{"formula": "PbO", "case": "isolated sheet, uniaxial strain of +0.5% parallel to the shortest primitive vector", "xc": "PBE", "conduction band minimum below the vacuum level [eV]": 2.02}
{"formula": "ordered In0.75Ga0.25S", "case": "isolated sheet, strained -1% along both in-plane axes", "xc": "PBE+D3", "remark": "doubtful", "conduction band minimum below the vacuum level [eV]": 4.17}
{"formula": "ordered In0.5Ga0.5S", "case": "isolated sheet", "xc": "PBE+SOC", "remark": "doubtful", "conduction band minimum below the vacuum level [eV]": 4.09}
{"formula": "SnPtS2Se2", "case": "isolated sheet, uniaxial strain of +0.5% in the sheet plane, transverse to the shortest primitive vector", "xc": "PBE0@PBE", "remark": "doubtful", "conduction band minimum below the vacuum level [eV]": 4.04}
{"formula": "InGa5Te5Se", "case": "isolated sheet", "xc": "RPBE", "remark": "doubtful", "conduction band minimum below the vacuum level [eV]": 3.83}
{"formula": "MoSe2", "case": "isolated sheet", "xc": "PBE+SOC", "conduction band minimum below the vacuum level [eV]": 3.75}
{"formula": "SrPbPBr", "case": "isolated sheet", "xc": "PBEsol", "remark": "doubtful", "conduction band minimum below the vacuum level [eV]": 4.77}
{"formula": "HfS3", "case": "isolated sheet, strained +2.4% along both in-plane axes", "xc": "PW91", "conduction band minimum below the vacuum level [eV]": 4.82}